Simulation summary

* diamond-cubic Ge (Fd-3m), P on Ge's site, at the measured lattice, charge +1, atom: Ge with 1 P at 2.42 Å and 3 Ge at 2.46 to 2.47 Å, 2.4 Å from the defect: r2SCAN meta-GGA net Bader charge on Ge in the ground state 0.16 e, Δq_Bader(Ge) relative to the pristine bulk 0.16 e